rev-vdW-DF2 run on pristine (110) face of RuO₂, ordered monolayer of the thiol C6H6S (R-SH → RS* + H*, R = phenyl, H* on a surface anion), Γ = 5.1 molecules nm⁻², 2/cell (remark: this kind of calculation missed its lab check; r2SCAN+rVV10's magnetism here may be an artefact; without spin, though the layer may be magnetic) finished: SAM thickness (uncoated surface's top atom to molecules' top atom, H atoms excluded) = 5.1 angstrom
rev-vdW-DF2 run on bare CoSi2(111), ending in a Si-Co-Si trilayer, ordered monolayer of the amine C18H39N (R-NH2 → RNH2*, R = octadecyl), Γ = 5.47 molecules nm⁻², 2/cell (remark: this kind of calculation missed its lab check; not every molecule is bonded to the surface) finished: SAM thickness (uncoated surface's top atom to molecules' top atom, H atoms excluded) = 25.3 angstrom
rev-vdW-DF2 run on bare Ni(111) surface, ordered monolayer of the phosphonic acid C12H27O3P (R-PO(OH)2 → RPO3* + H2, R = dodecyl), Γ = 3.85 molecules nm⁻², 1/cell (remark: this kind of calculation missed its lab check) finished: SAM thickness (uncoated surface's top atom to molecules' top atom, H atoms excluded) = 13.6 angstrom
rev-vdW-DF2 run on pristine (110) face of NiAl, ordered monolayer of the thiol C12H10S (R-SH → RS* + ½ H2, R = biphenyl-4-yl), Γ = 4.33 molecules nm⁻², 2/cell (remark: this kind of calculation missed its lab check) finished: SAM thickness (uncoated surface's top atom to molecules' top atom, H atoms excluded) = 9.6 angstrom
rev-vdW-DF2 run on 4H-SiC(0001) with one OH on every top-layer Si atom, ordered monolayer of the silanetriol C10H7F17O3Si (O-H* + R-Si(OH)3 → O-Si(OH)2R* + H2O, R = 1H,1H,2H,2H-perfluorodecyl), Γ = 3.49 molecules nm⁻², 2/cell (remark: this kind of calculation missed its lab check; on the hexagonally stacked one of this polytype's two terraces; the silanes aren't cross-linked) finished: SAM thickness (uncoated surface's top atom to molecules' top atom, H atoms excluded) = 14.8 angstrom
rev-vdW-DF2 run on bare Rh(111) surface, ordered monolayer of the phosphonic acid C6H7O3P (R-PO(OH)2 → RPO3* + H2, R = phenyl), Γ = 4.6 molecules nm⁻², 2/cell (remark: this kind of calculation missed its lab check) finished: SAM thickness (uncoated surface's top atom to molecules' top atom, H atoms excluded) = 7.1 angstrom
rev-vdW-DF2 run on bare β-Mo₂N(001), ordered monolayer of the thiol C8H18S (R-SH → RS* + ½ H2, R = octyl), Γ = 3.69 molecules nm⁻², 2/cell (remark: this kind of calculation missed its lab check; r2SCAN+rVV10's magnetism here may be an artefact) finished: SAM thickness (uncoated surface's top atom to molecules' top atom, H atoms excluded) = 8.6 angstrom
rev-vdW-DF2 run on pristine (10-10) face of GaN, ordered monolayer of the carboxylic acid C11H5F17O2 (R-COOH → RCOO* + H*, R = 1H,1H,2H,2H-perfluorodecyl, H* on a surface anion), Γ = 2.03 molecules nm⁻², 1/cell (remark: this kind of calculation missed its lab check) finished: SAM thickness (uncoated surface's top atom to molecules' top atom, H atoms excluded) = 9.5 angstrom
rev-vdW-DF2 run on pristine (10-10) face of AlN, ordered monolayer of the thiol C6H5F9S (R-SH → RS* + H*, R = 1H,1H,2H,2H-perfluorohexyl, H* on a surface anion), Γ = 2.16 molecules nm⁻², 1/cell (remark: this kind of calculation missed its lab check) finished: SAM thickness (uncoated surface's top atom to molecules' top atom, H atoms excluded) = 6.8 angstrom
rev-vdW-DF2 run on bare Ti(0001), ordered monolayer of the thiol C10H5F17S (R-SH → RS* + ½ H2, R = 1H,1H,2H,2H-perfluorodecyl), 2.25 molecules per nm², 1 per cell (remark: this kind of calculation missed its lab check; r2SCAN+rVV10's magnetism here may be an artefact; without spin, though the layer may be magnetic) finished: SAM thickness (uncoated surface's top atom to molecules' top atom, H atoms excluded) = 10.7 angstrom
rev-vdW-DF2 run on pristine (110) face of RuAl, ordered monolayer of the amine C8H19N (R-NH2 → RNH2*, R = octyl), Γ = 3.19 molecules nm⁻², 2/cell (remark: this kind of calculation missed its lab check; r2SCAN+rVV10's magnetism here may be an artefact) finished: SAM thickness (uncoated surface's top atom to molecules' top atom, H atoms excluded) = 7.7 angstrom
rev-vdW-DF2 run on bare Ir(111) surface, ordered monolayer of the amine C12H27N (R-NH2 → RNH2*, R = dodecyl), Γ = 5.24 molecules nm⁻², 1/cell (remark: this kind of calculation missed its lab check) finished: SAM thickness (uncoated surface's top atom to molecules' top atom, H atoms excluded) = 17.3 angstrom